DFT results

Within r2SCAN+rVV10, C10H8I2N2Pd [C2/c] is found to have an average net Bader charge per N atom of -1.27 e, an average net Bader charge per H atom of 0.10 e, an average net Bader charge per Pd atom of 0.49 e, an average net Bader charge per C atom of 0.19 e and an average net Bader charge per I atom of -0.35 e.
C11H15N3O4S [P-1] was studied in r2SCAN+rVV10 shifted to the HSE06 gap, where its threshold energy for direct absorption of 1 per micrometer equals 3.36 eV, its computed absorption edge offset above Eg equals 0.05 eV, its threshold energy for direct absorption of 10 per micrometer equals 3.43 eV, its direct absorption coefficient at 589 nm equals 0.00 per μm and its ideal PCE at 0.5 μm absorber thickness (direct transitions only) equals 1.7 %.